First-principles data

crystal & space group & system & functional & E_vac − E_F [eV] \\
\hline
Y2ZrIr3 (10-10) surface & P63/mmc, hexagonal & 9.8 Å thick film & DFT (PBEsol) & 3.53 \\